RPBE predicts that the NaNi2Ge2 (0 0 1) surface (I4/mmm) (remark: relaxed again to a volume 9% larger than its try's) has an E_ads(H) from RPBE of 0.17 eV, a RPBE adsorption energy of OH of -0.39 eV and a difference in adsorption energy (H minus OH) calculated with the RPBE functional of 0.56 eV.
RPBE predicts that the Ni2Cu (0 0 1) surface (Pmmn) has an E_ads(H) from RPBE of -0.20 eV, a RPBE adsorption energy of OH of 0.12 eV and a difference in adsorption energy (H minus OH) calculated with the RPBE functional of -0.31 eV.